Computed values

We ran r2SCAN on Hf5AlPb2 (space group I4/mcm, tetragonal) and found that its calculated bandgap is 0.00 eV.
When GeSb12O20 (space group I23) is calculated with r2SCAN, the crystallographic density D_x is 6.22 g/cc, the energy relative to competing phases is 64 meV per atom and the cohesion energy is 4.14 eV atom⁻¹.